DFT results

We ran r2SCAN+rVV10 on a Cl atom (bonded to Hf, and to Hf of the surface; one of 2 alike) of intact adsorbed HfCl4 on bare monoclinic-phase HfO2 (-111) substrate (surface concentration Γ = 0.76 nm⁻²) (remark: partly dissociated, with a bond stretched by over 18%) and found that its bond length Cl-Hf is 2.54 Å, its bond length Cl-Hf (to the surface) is 2.77 Å and its height above the adsorbate-free surface's top heavy atom is 1.6 Å.